crystal; symmetry; case; functional; remark; energy of formation [eV]
antiperovskite Y3InC; -; V(In)⁰, vs. pure elements, 35 atoms/cell; DFT (LDA); doubtful: it includes the strain energy of another functional's geometry; 3.88
Cd3 Se1 Te2; C2, no. 5; Te(Cd)⁰ (next to 2 Se and 2 Te), vs. pure elements, 24 atoms/cell; DFT-r2SCAN; -; 2.10
rock-salt hafnium mononitride; -; N(i)⁰, 32-atom supercell, Hf-rich conditions; rVV10; doubtful: it includes the strain energy of another functional's geometry; 7.05
niobium(IV) carbide; I4/mmm, no. 139; O(i)⁰, (001) biaxial strain ε = -0.8%, 32-atom cell, Nb-rich limit; MACE-MPA-0 (machine-learned potential); -; 2.72
Ag2AlGaS4; I-4; neutral Al-on-Ga antisite, 32-atom cell, from the pure elements; WC; doubtful: it includes the strain energy of another functional's geometry; -1.01
Ge1 Si3 Ti2 Zr2; P1, no. 1; Si(Ge)⁰, vs. pure elements, 32 atoms/cell; SevenNet-0 (machine-learned potential); -; -0.26
Al1 In2 N4 Y1; P3m1, no. 156; V(Al)⁰, biaxial ε_∥ = +1.5%, (0001) plane in the ordered lattice's basis, cell size 32 atoms, μ_i at pure-element values; DFT-PBE; -; 6.88
HfSnSi2O8; I-4m2; neutral O vacancy (3-fold site), 36-atom cell, from the pure elements; DFT (LDA); doubtful: it includes the strain energy of another functional's geometry; 5.67
osmium diselenide; Pa-3, no. 205; V(Os)⁰, 24-atom supercell, Os-rich conditions; DFT-PBEsol; -; 1.77
Ca1 Cd1 Sn1; P31m, no. 157; V(Sn)⁰ (next to 6 Ca and 3 Cd), vs. pure elements, 27 atoms/cell; PET-MAD-S 1.6 (machine-learned potential); -; 1.93
Ge1 Si15; Amm2, no. 38; V(Si)⁰ (site 4 of 8), 32-atom supercell, Ge-rich conditions; DFT-r2SCAN; -; 3.78
HfZrSe2Te2; P-3m1; neutral Se vacancy, 24-atom cell, from the pure elements; r2SCAN+D3(BJ); -; 4.20
Au3Ag; C2/m; neutral H interstitial, 36-atom cell, Au-rich; DFT-r2SCAN; doubtful: it includes the strain energy of another functional's geometry; 1.02
Al3 Ga1 N4; Pm-3m, no. 221; N(Al)⁰, vs. pure elements, 32 atoms/cell; MACE-MPA-0 (machine-learned potential); -; 8.84
CdIn2O4; Imma; neutral Cd vacancy, 28-atom cell, from the pure elements; SevenNet-0 (machine-learned potential); -; 4.74
Al1 Ga1 In2 O6; P1, no. 1; V(O)⁰ (next to 3 In), vs. pure elements, 30 atoms/cell; SevenNet-l3i5+D3(BJ) (machine-learned potential); -; 2.61
Al3 As2 Ga1 P2; P1, no. 1; P(As)⁰ (next to 2 Al and 2 Ga), vs. pure elements, 32 atoms/cell; DFT-PBEsol; -; -0.21
Al3 As2 P1; I-4m2, no. 119; As(Al)⁰ (next to 4 As), vs. pure elements, 30 atoms/cell; SevenNet-0 (machine-learned potential); -; 1.59
Al1 As3 Ga2; Imm2, no. 44; Al(Ga)⁰, vs. pure elements, 30 atoms/cell; DFT-PBE; -; -0.27
Cd2SeTe; P2; neutral Te-on-Se antisite (site 2 of 2), 24-atom cell, from the pure elements; AM05; doubtful: it includes the strain energy of another functional's geometry; 0.34
Cd1 Hg2 Se3; P3m1, no. 156; Hg(Se)⁰ (next to 4 Hg), vs. pure elements, 24 atoms/cell; SevenNet-l3i5 (machine-learned potential); -; 1.10
SrSi2; P4332; neutral H interstitial, 24-atom cell, Si-rich; DFT-PBEsol; doubtful; 0.23
Mg3 Se2 Te1; P-3m1, no. 164; Cu(i)⁰, vs. pure elements, 54 atoms/cell; WC; doubtful: it includes the strain energy of another functional's geometry; 1.05
Ge5 Si3; P3m1, no. 156; V(Ge)⁰ (site 4 of 5), 32-atom supercell, Ge-rich conditions; DFT-r2SCAN; doubtful: it includes the strain energy of another functional's geometry; 2.82